First-principles data

crystal; symmetry; case; measured; method; remark; result
Bi2AsSb3Se4Te5; -; sheet, +2.4% uniaxial strain along a shortest lattice vector; -; LDA; doubtful; ionization potential 5.2 eV
ScBi2FeO6; R3; biaxially strained by +1% in the (0001) plane; -; r2SCAN; not the ground state; largest spin moment on one atom 3.861 μB
Hf3Zr2N5; R-3m; -1.5% biaxial strain in the (0001) plane; -; WC; -; calculated band gap 0.0 eV
O1-NiO2; P-3m1; (0001) biaxial strain, ε_∥ = +1.5%, ε_⊥ = 0; -; r²SCAN+rVV10; without LO-TO splitting; highest zone-center phonon 665 cm-1
CaLuCrO4; Cmcm; -; -; r2SCAN; -; calculated gap between filled and empty bands at the mesh's k-points, which can be wider than the band gap (0 if under 0.1 eV) 2.43 eV
rock-salt SnSe; Fm-3m; -; SnSe (α, Pnma): shear modulus = 16 GPa, Young's modulus = 39 GPa, Poisson's ratio = 0.22; PET-OMAD-S (machine-learned potential); -; "shear modulus (Hill average) 22.55 GPa; Young's modulus (Hill average) 59.76 GPa; elastic constant C11 137.4 GPa; elastic constant C12 16.62 GPa; elastic constant C44 9.97 GPa; Poisson's ratio (Hill average) 0.325"
ZrTiO4; P-4m2; at p = 10 GPa; -; PBEsol; doubtful; hole mass (harmonic mean over directions) 1.367 m_e
LuNi2Si2; I4/mmm; (001) biaxial strain, ε_∥ = -3%, ε_⊥ = 0; -; PBEsol; -; calculated band gap 0.0 eV
Ta3VSe10; Amm2; at p = 0.5 GPa; -; PBEsol; -; volume 31 Å³/atom
Mn3Co3Sn2; P4mm; -; -; SevenNet-l3i5 (machine-learned potential); not the ground state; volume 14 Å³/atom
KBiZr2O6; I-42m; -; -; r2SCAN; doubtful; lattice constant c 8.394 Å
CaHfAu8Sb4; C2/m; -; -; rSCAN; -; density of states within about 0.4 eV of the Fermi level 0.342 states/eV per atom